Computed values

1. BaPb2(CO3)2F2 [R-3m]: r2SCAN+rVV10 distance to the next valence band 0.05 eV
2. ordered WTe0.5Se1.5 [Pm]: HSE06 calculated band gap 0.1 eV
3. TlGeI3 [Pnma]: r2SCAN with spin–orbit coupling valence spin splitting 0.00 meV, valence spin splitting coefficient α 0.00 eV Å, conduction spin splitting 0.00 meV, conduction spin splitting coefficient α 0.00 eV Å
4. BaIr2GaGe [I4mm]: r²SCAN interband ε2 (0.5 eV) 7.4, interband ε2 (0.75 eV) 6.4, interband ε2 (1 eV) 11, interband ε2 (1.25 eV) 18, interband ε2 (1.5 eV) 25, interband ε2 (2 eV) 15
5. ordered Ta0.5Nb2.5Ir [P-4m2]: r²SCAN permittivity at 633 nm (ε1) -3.3, permittivity at 633 nm (ε2) 38
6. K2Os3O5Cl7 [C2/c]: r²SCAN states at the Fermi level 0.094 per eV per atom
7. ordered K0.75Na0.25H [Cmmm]: r²SCAN field gradient Vzz (Na) 0.27 ×10²¹ V/m², field gradient's asymmetry (Na) 0.29, quadrupole coupling size (Na) 0.673 MHz, highest NQR line (Na) 0.341 MHz
8. Sr6Pd3Ga [P21/m]: r²SCAN resistivity times mean free path along worst axis 78.4 ×10⁻¹⁶ Ω m²